Calculated properties

1. Ba2Ru7O18 in P-1: r²SCAN (remark: may be too low, without LO-TO splitting) upper limit of the phonon spectrum 758 cm⁻¹
2. YAl3C3 in P63/mmc: r²SCAN (remark: has imaginary modes; may be too low, without LO-TO splitting) upper limit of the phonon spectrum 861 cm⁻¹
3. PbSbO2Cl in Cmcm: r²SCAN upper limit of the phonon spectrum 603 cm⁻¹, frequency of the uppermost LO branch as q → 0 603 cm⁻¹, average phonon wavenumber 222 cm⁻¹, Debye temperature Θ<sub>D</sub> based on the mean phonon frequency ⟨ω⟩ 427 K, largest phonon DOS gap 7 cm⁻¹, zero-point energy 41.4 meV atom⁻¹
4. Cu3(PF6)F6 in Im-3m: r²SCAN (remark: has imaginary modes; may be too low, without LO-TO splitting) upper limit of the phonon spectrum 815 cm⁻¹